Calculated properties

Formula  Symmetry  Functional  Bulk modulus [GPa]
Pt₂AgGa  P4/mmm, tetragonal  PET-OMat-S (machine-learned potential)  156